We ran DFT-PBEsol on LiCuS (P42/mmc, No. 131) (remark: without LO-TO splitting) and found that its highest-frequency Γ mode without LO–TO splitting is 485 1/cm.

When HfIrSi2 (100) (Pmn21, No. 31) (8.1 Å film) is calculated with DFT-PBEsol, the vacuum work function is 4.57 eV.

We ran DFT-PBE on LiCuInGaO4 (P3m1, No. 156) (remark: doubtful: the cell and its end members may not have kept one structure) and found that its ΔH_mix relative to Cu2InGaO4 (P-3m1) and Li2InGaO4 (P-3m1) is -0.270 meV atom⁻¹.

We ran DFT-PBE on a neutral B interstitial in C54 TiSi2 (Fddd) (36-atom cell, Si-rich) (remark: doubtful: it includes the strain energy of another functional's geometry) and found that its ΔE_f is 0.88 eV.

When an yttrium-on-calcium substitution (site 1 of 3) in CaZnO2 (P3m1, No. 156) (1 in 12) is calculated with vdW-DF-C09 (remark: doubtful: it includes the strain energy of another functional's geometry), the ΔE_sub is -1.02 eV.

We ran DFT-HSE06 on a 2D sheet of In4Se2TeS (remark: doubtful: it includes the strain energy of another functional's geometry) and found that its mixing energy relative to isostructural In2SeS and In2SeTe sheets is -3.394 meV atom⁻¹.

We ran DFT-PBE on a 2D sheet of ScSbSeTe2 and found that its calculated largest eigenvalue gap in the neighborhood of the Fermi level is 0.829 eV and its calculated highest occupied to lowest unoccupied eigenvalue gap is 0.829 eV.

When β1-NiZn (110) (11.5 Å film) is calculated with DFT (LDA), the vacuum work function is 4.38 eV.

We ran DFT-r2SCAN on Ti2VC3 (001) (Immm, No. 71) (9.0 Å film) (remark: doubtful: it includes the strain energy of another functional's geometry) and found that its surface energy is 3.68 J m⁻².

When a 2D sheet of CdMnCl4 is calculated with WC, the VBM depth below vacuum is 6.23 eV.

We ran LDA (VWN) on α-cobalt metal (0001) (6.0 Å film) and found that its density of electronic states g(E) within roughly 0.2 eV on either side of the Fermi level is 1.262 states/eV per atom, its spin polarization around the Fermi energy is -74.83 % and its largest single-site spin moment (m_max) is 1.776 Bohr magnetons.

When tuite (Ca3P2O8) is calculated with DFT-r2SCAN, the unit cell dimension a is 5.245 Å, the lattice constant c is 18.67 Å, the D_calc is 3.474 g/cc, the average nearest-neighbor distance is 1.714 Å and the avg. distance from P to its 4 NNs is 1.538 Å. In the lab, it shows a = 5.258, c = 18.727 Å (γ (tuite), polycrystal, natural mineral from meteorite, synchrotron X-ray diffraction) and a density of 3.447 g/cm³ (γ (tuite), polycrystal, natural mineral, X-ray density for ideal composition, synchrotron X-ray diffraction).

When SeS (P4/mmm) is calculated with PW91, the density of electronic states g(E) within roughly 0.4 eV on either side of the Fermi level is 0.489 states/eV per atom.

We ran PBE+D3(BJ) on an aluminum-on-zinc substitution in ordered Mg0.6Zn0.4O (C2/m, No. 12) (1 in 6) and found that its calculated largest eigenvalue gap in the neighborhood of the Fermi level is 2.654 eV and its calculated highest occupied to lowest unoccupied eigenvalue gap is 0.000 eV.

When Se substituting for Sb in InAlPSb (R3m) (1 in 7) is calculated with PET-OMAD-S (machine-learned potential), the ΔE_sub is -1.24 eV.

We ran rVV10 on a 2D sheet of TaMo3Se8 (Cm, No. 8) (1 layer) and found that its ΔE_f is -0.52 eV/atom.